Calculated properties

compound, symmetry, method, calculated band-gap energy [eV]
orthorhombic Sn(CN₂)₂, #60, r²SCAN+rVV10, 2.91